r²SCAN run on HfSi₂ (hafnium disilicide) [No. 63], unsupported Ø 0.47 nm nanowire with [100] axial orientation, made, 4 atoms per repeat, as HfSi3 (remark: magnetic here, unlike the bulk, perhaps spuriously) finished: mean change in bond length after relaxation, relative to the as-cut structure = -6.9 %, largest center-to-center distance between atoms across the nanowire = 2.8 Å